DFT results

compound; method; remark; result
SiH₃F* dissociation to SiH₃* + F* at the (110) surface of molybdenum; harmonic transition-state theory on RPBE//rev-vdW-DF2; it probably has a faster way to split; "log10 of the forward rate constant in s⁻¹ at 200 °C -2.8; log10 of the forward rate constant in s⁻¹ at 300 °C -0.1; log10 of the forward rate constant in s⁻¹ at 400 °C 1.8; common logarithm of the rate constant of the back reaction in s⁻¹ per site, at 300 °C and unit coverages 2.0; log₁₀ of the surface reaction probability per collision from the gas phase at 300 °C -0.4"
the reaction Si(CH3)3(OC(CH3)(CHC(CH3)(O)))* → Si(CH3)2(OC(CH3)(CHC(CH3)(O)))* + CH3* on Ru(0001); harmonic transition-state theory on RPBE//rev-vdW-DF2; the reactant is unbound in this method, so this means little; "log10 of the forward rate constant in s⁻¹ at 200 °C -0.5; log10 of the forward rate constant in s⁻¹ at 300 °C 1.6; log10 of the forward rate constant in s⁻¹ at 400 °C 3.2"